DFT results

Task: estimate the HISS result for Te on a lattice site in diamond cubic elemental silicon (μ_tot(q = +1) = 1 μB, μ_tot(q = 0) = 0 μB) (remark: such barriers missed their lab check, and real ones can be far lower).
Answer: Marcus barrier for electron capture in charge state +1 0.21 eV

Task: estimate the r2SCAN+rVV10//rev-vdW-DF2 result for cyclo[CH2CH2CH2CHCH]* → cyclo[CH2CH2CHCHCH]* + H* on Si-terminated C54-TiSi2(111) (remark: not checked against measurements).
Answer: surface reaction energy ΔE, each adsorbate in its own cell 0.44 eV

Q: What does r2SCAN+rVV10 give for a free-standing (001) film of 6 cation layers cut from tetragonal (P42/nmc) ZrO2 (indexed on a 3.6 × 3.6 × 5.2 Å cell, with 1 NH3 taken up on each face per 26 Å² cell) (remark: not checked against measurements)?
A: The relative energy of the parent bulk polymorph, referenced to bulk monoclinic P21/c is 60.9 meV per cation.

Task: estimate the r2SCAN+rVV10 result for a surface Si atom (bonded to 3 Co and Si, and to W of the adsorbate; level with the adsorbate-free surface's top heavy atom; one of 2 alike) beside reacted W(CO)6 (split into C5O5W (on Co and Si) and CO (on Co)) on clean CoSi2(111) with the surface stacking sequence Si/Co/Si (surface coverage 0.91 nm⁻²) (remark: other products may be lower).
Answer: smallest bond length d(Si–Co) 2.25 Å, largest bond length d(Si–Co) 2.29 Å, length of the Si–Si bond 2.59 Å and surface–adsorbate Si–W bond length 2.93 Å

Task: estimate the HSE06+rVV10 on r2SCAN+rVV10 geometries result for isolated cadmium atom on a free-standing hexagonal BN monolayer with a divacancy (remark: the same calculation in r2SCAN+rVV10 missed its lab check).
Answer: binding energy at the global-minimum site with respect to the free atom, positive if bound 3.92 eV, energy of the transition state for crossing the sheet, with the free atom as zero -3.89 eV, energy at the most stable site relative to an adatom on the pristine sheet -3.76 eV and saddle-point energy for permeation through the sheet, relative to an adatom on the pristine sheet -3.73 eV

Q: What does transition-state theory on rev-vdW-DF2//r2SCAN+rVV10 (no better than guessing on published processes) give for the initial uptake of tricarbonyl(trimethylenemethane)ruthenium after the inhibitor bis(dimethylamino)dimethylsilane (100 Pa; a full layer wherever it stays) on clean Ru(0001) surface versus an a-Ta2O5 surface with 4.7 OH groups per nm² (precursor gas at 10 Pa) (remark: this method missed its lab check on sticking probabilities; first steps on ideal surfaces, not a film's selectivity; one patch of a glass that a learned potential made; the slab has a lower form; this approach missed its lab check on selectivity; uptake on Ru(0001) may be too high)?
A: The orders of magnitude by which uptake on Ru(0001) is faster than on Ta2O5 at 150 °C is 10.0.

Q: What does r2SCAN+rVV10 give for polar o-HfO2 with 18.8% of the cations replaced by Fe and 4.69% of the O sites left vacant as compensation (σ = 0, Hf26Fe6O61 SQS (one configuration), monodomain, direction 1 = longest axis, direction 3 = +P defined from the fluorite structure)?
A: The clamped-ion e33 is 0.54 C/m2, the internal-strain contribution to the piezoelectric constant e33 is -2.06 C/m2 and the clamped-ion elastic stiffness constant c33 is 438 GPa.

Q: What does r2SCAN+rVV10 give for polar orthorhombic (Pca21) ZrO2 with Nb on 12.5% of the cation sites and compensating vacancies on 3.12% of the cation sites (stress-free, one quasi-random Zr27Nb4O64 cell, uniform polarization reversal with the polar and spacer layers swapping roles) (remark: this method missed its lab check; real films switch at far lower fields)?
A: The intrinsic Ec from the steepest slope of the path (forward) is 9.8 MV/cm and the intrinsic coercive field from the maximum slope of the switching path, backward is 7.2 MV/cm.

Task: estimate the harmonic transition-state theory on rev-vdW-DF2 result for the reaction Ir(acac)* + H* → Ir* + Hacac* on Si-terminated IrSi(011) (axes b < a < c) (Hacac: acetylacetone (enol), acac: acetylacetonate) (remark: this method missed its lab check on barriers).
Answer: lg(kf/s⁻¹) at 200 °C, site-normalised, unit coverages -2.3, lg(kf/s⁻¹) at 300 °C, site-normalised, unit coverages 0.4, lg(kf/s⁻¹) at 400 °C, site-normalised, unit coverages 2.3 and log10 kb (s⁻¹ per site, unit coverages) at 300 °C 7.5

Q: What does RPBE//rev-vdW-DF2 give for the elementary step Al(CH3)2F* + * → Al(CH3)F* + CH3* on Mo(321) (remark: this method puts whole depositions too far uphill)?
A: The surface reaction energy ΔE, each adsorbate in its own cell is -0.78 eV.

Task: estimate the r2SCAN on r2SCAN+rVV10 geometries result for the reaction Ta-O + HF → Ta-F + H-O of one molecule with one Ta-O bond in amorphous Ta2O5 (at one 2.07 Å bond picked as typical, with the attacked Ta bonded to 6 O, and the leaving O to 3 Ta at angles of 106° and 106° to the bond) (remark: not checked against measurements; a learned potential made the glass; the search is unsure in glasses with a metal).
Answer: initial-state energy (molecule next to the bond) referenced to the free gas and the bare glass -0.08 eV

Task: estimate the r2SCAN+rVV10//rev-vdW-DF2 result for the reaction Ti(N(CH3)2)3(NH2)(Cp)* → Ti(HN(CH3)2)(N(CH3)2)2Cp(NH)* on N/Ti-terminated TiN(100) (remark: this method puts whole depositions too far uphill).
Answer: surface reaction energy ΔE, each adsorbate in its own cell -0.93 eV

Task: estimate the RPBE at r2SCAN's lattice result for a Mg–Si defect pair (Mg_Si–Si_N) in beta-trisilicon tetranitride in No. 176 (charge -2, C1 but nearly Cs symmetry, local vibrational mode: the 2nd highest of 4 found about its light atoms, mostly of atoms other than the defect's Mg) (remark: further local modes may be missing).
Answer: harmonic wavenumber 1185 cm⁻¹

Task: estimate the PW6B95-D3(BJ)//ωB97X-D3(BJ) result for the reactant complex of the gas-phase reaction CoCp(CO) + Si(OH)(NH2)3 → CoH(OSi(NH2)3)Cp(CO) (triplet; second reactant: a molecular model of a silanol on nitride; surface modeled: silicon nitride) (remark: not checked against measurements).
Answer: relative enthalpy at 298 K (vs. separated reactants) -60.9 kJ/mol

Task: estimate the scalar-relativistic r2SCAN result for the barium–platinum neutral-atom pair in isolation (stationary Pt atom bombarded by Ba at the stated lab energy, classical treatment, repulsive wall only, lowest state found) (remark: not checked against measurements).
Answer: nuclear contribution to the stopping cross section at 170 eV 463 eV Å², nuclear contribution to the stopping cross section at 511 eV 946 eV Å², nuclear contribution to the stopping cross section at 1704 eV 1880 eV Å² and nuclear contribution to the stopping cross section at 5112 eV 3170 eV Å²

Q: What does r2SCAN+rVV10 give for the reaction Al-O + NH3 → Al-NH2 + H-O of one molecule with one Al-O bond in amorphous HfAl2O5 (at one 1.82 Å bond picked as typical, with the attacked Al bonded to 5 O, and the leaving O to 3 Al at angles of 98° and 132° to the bond, with the molecule beside it, before it reacts) (remark: a learned potential made the glass; other bonds change too)?
A: The Al···O separation of the attacked centre and the leaving atom is 1.83 Å, the distance of the molecule's nitrogen atom from the attacked aluminum atom is 2.61 Å, the N–H distance (N from the molecule, H the transferred atom) is 1.02 Å and the distance between the leaving-group oxygen and the transferring hydrogen is 3.03 Å.